Calculated properties

optB88-vdW//r2SCAN+rVV10 predicts that the reaction Hf(OiPr)4 → Hf(OiPr)3* + OiPr* (Hf(OiPr)4 = tetraisopropoxohafnium) at a full inhibitor layer of acetylacetone (enol) (bound by Hacac → C5H7O2* + ½ H2; 2.7 per nm²), less one molecule per cell, on clean (111) surface of copper (lateral cell area: 1.48 nm²) (remark: not checked against measurements; a product has no bond to the surface, and might desorb; the inhibitors move aside, over an unknown barrier) has a reaction energy with the products still adsorbed, referenced to the separated reactants of -1.90 eV.
r2SCAN+rVV10//rev-vdW-DF2 predicts that the loss of one H atom from adsorbed CH₃CCHC to the Ni/Si-terminated NiSi(111) surface, leaving CH₂CCHC* and H* (remark: not checked against measurements) has a ΔE_r (each adsorbed species calculated separately) of 0.05 eV.